Simulation summary

Formula & System & Functional & Remark & C 1s BE (vs. E_vac of the adsorbate-free surface, one-point calibration to experiment) [eV] \\
\hline
dehydrated amorphous SiO2 surface exposing strained silicon atoms and bearing 1.4 free OH groups per square nanometer & C atom (bonded to 3 H and C; one of 4 alike) of intact adsorbed Hf(NEtMe)4, coverage 0.69 per nm² & r2SCAN ΔSCF on r2SCAN+rVV10 geometries & its lab check passed, but had no case like this; one small patch, and a learned potential made the glass; the surface is metastable, as it has a lower form; at best metastable, as a reacted form is lower & 290.18 \\